Computed values

With ωB97X-D3(BJ), we obtain for the reactant complex of the gas-phase ligand exchange IrHF5 + BH3 → IrH2F4 + BH2F (quartet) a Ir-F distance (bond that the reaction breaks) of 2.03 Å, a Ir-F Mayer bond order (bond that the reaction breaks) of 0.41, a B-H distance (bond that the reaction breaks) of 1.53 Å, a B-H Mayer bond order (bond that the reaction breaks) of 0.50, a Ir-H distance (bond that the reaction forms) of 2.61 Å and a Ir-H Mayer bond order (bond that the reaction forms) of 0.00.
With ωB97X-D3(BJ), we obtain for the metathesis reaction IrH2F4 + AlH3 → IrH3F3 + AlH2F in the gas phase (remark: a species has a lower, rearranged form) a Ir-F distance (reacting bond in the first reactant) of 1.89 Å, a Ir-F Mayer bond order (reacting bond in the first reactant) of 0.82 and a Hirshfeld charge on the Ir in the first reactant of 0.66 e.